First-principles data

Compound & Symmetry & Functional & Result & experimental value \\
\hline
GaScSr2Se5 & Cmc21, No. 36 & r2SCAN+rVV10 shifted to the HSE06 gap & a-axis refractive index at 589 nm 2.80; b-axis refractive index at 589 nm 2.68; nc(589 nm) 2.76 & - \\
TaCaSbO6 & P-31c, No. 163 & r2SCAN shifted to the HSE06 gap & no(589 nm) 1.99; nc(589 nm) 1.85 & - \\
FrMg4Bi2Sb & P4/mmm & r2SCAN+rVV10 shifted to the HSE06 gap & no(589 nm) 3.68; nc(589 nm) 3.71 & - \\
KClO2 & Cmcm, No. 63 & r2SCAN shifted to the HSE06 gap & a-axis refractive index at 589 nm 1.82; b-axis refractive index at 589 nm 1.61; nc(589 nm) 1.49 & - \\
CdSrBaAs2 & Cmc21, No. 36 & r2SCAN+rVV10 shifted to the HSE06 gap & a-axis refractive index at 589 nm 3.71; b-axis refractive index at 589 nm 3.70; nc(589 nm) 3.47 & - \\
C10H16Ag2Br4N4 & P21/c, No. 14 & r2SCAN+rVV10 shifted to the HSE06 gap & principal refractive index at 589 nm (axis inclined 22° to c) 1.76; b-axis refractive index at 589 nm 1.85; index of refraction at 589 nm along a principal axis tilted 36° from a 1.87 & - \\
CaO2 & C2/c, No. 15 & r2SCAN shifted to the HSE06 gap & RI (589 nm, ⊥ bc plane) 1.66; b-axis refractive index at 589 nm 1.74; nc(589 nm) 1.88 & CaO2 (tetragonal, I4/mmm): refractive index 1.895 (at 589 nm) \\
C6Br2F4 & P21/c, No. 14 & r2SCAN+rVV10 shifted to the HSE06 gap & principal refractive index at 589 nm (axis inclined 43° to c) 1.65; b-axis refractive index at 589 nm 1.83; index of refraction at 589 nm along a principal axis tilted 38° from a 1.90 & - \\